Simulation summary

Sr<sub>2</sub>LaNbO<sub>6</sub> [P4/mmm] / AM05 / computed band-gap energy 0.00 eV
KTlTeI<sub>6</sub> [P4<sub>2</sub>/mmc], under 3 GPa / HSE06@PBE / computed band-gap energy 1.03 eV
CdS [P63/mmc] / GW (G₀W₀@PBE) / computed band-gap energy 1.13 eV [expt.: CdS (wurtzite, P63mc): band gap = 2.42 eV (at Γ)]
TiVGe<sub>4</sub> [F222], under biaxial strain of -2.4% in the (001) plane / GGA-PBEsol / computed band-gap energy 0.00 eV
löllingite-type ruthenium diarsenide, uniaxial strain ∥ [010]: +1.5%, transverse dimensions constant / HSE06@PBE (remark: doubtful: the k-points may have missed a band edge, or a crossing of bands) / computed band-gap energy 1.07 eV [expt.: unstrained RuAs2 (Pnnm): optical gap = 0.8 eV (300 K, direct, approximate)]
NASICON-type RbSn<sub>2</sub>P<sub>3</sub>O<sub>12</sub> / r²SCAN / computed band-gap energy 4.55 eV
lanthanum tantalate (LaTaO<sub>4</sub>) [C2/c] / HSE06+D3(BJ) / computed band-gap energy 5.69 eV
ordered In$_{0.25}$Ga$_{0.25}$Al$_{0.5}$N [I$\bar{4}$], under an applied pressure of 5 GPa / HSE06@PBE / computed band-gap energy 3.48 eV
K<sub>5</sub>LiSe<sub>3</sub> [P-62m] / HSE / computed band-gap energy 2.23 eV
HfZr<sub>3</sub>Se<sub>8</sub> [P-4m2] / PBE0@PBE (remark: doubtful: the step to a band edge, which was taken from another method's bands, may not hold here) / computed band-gap energy 1.76 eV
antimony telluroiodide (SbTeI) [P2<sub>1</sub>/c] / rev-vdW-DF2 / computed band-gap energy 0.84 eV [expt.: SbTeI (phase not stated): optical gap = 1.28 eV (in the basal plane, E perpendicular to c)]
CsCl-type rhodium aluminide / TPSS / computed band-gap energy 0.00 eV
HfZr<sub>3</sub>O<sub>8</sub> [I-42m], +2% [110] uniaxial strain / GGA-PBE / computed band-gap energy 4.13 eV
Mo<sub>2</sub>Pt<sub>3</sub> [P-3m1] / SCAN / computed band-gap energy 0.00 eV
GaTaC2 [P3m1], on the lattice of GaVC2 / revPBE / computed band-gap energy 0.00 eV
chlorargyrite (silver chloride) / r2SCAN+D4 / computed band-gap energy 1.48 eV [expt.: band gap = 3.2 eV (298 K)]
Sr<sub>2</sub>ZrSnO<sub>6</sub> [I4/m], +2% biaxial strain in (110), no Poisson relaxation / HSE / computed band-gap energy 5.56 eV
Ba3ZrTi2O9 [Pmm2], -2.4% uniaxial strain along [010] / GGA-PBE / computed band-gap energy 2.17 eV
NaCa [P4/mmm] / r²SCAN / computed band-gap energy 0.00 eV
Pb2ZrSnO6 [Amm2], -2.25% biaxial strain in the (100) plane / HSE06@PBE / computed band-gap energy 3.31 eV
CdZnTe<sub>2</sub> [P3m1] / PBE0 / computed band-gap energy 2.35 eV
CoAuC<sub>2</sub>Se<sub>2</sub> [Pc], -1.5% biaxial strain in (001), no Poisson relaxation / r2SCAN+rVV10 / computed band-gap energy 0.00 eV
ScIn<sub>2</sub>YN<sub>4</sub> [C2/m] / revTPSS / computed band-gap energy 1.80 eV
TiW [Cmmm], under biaxial strain of -3% in the (001) plane / GGA-PBE / computed band-gap energy 0.00 eV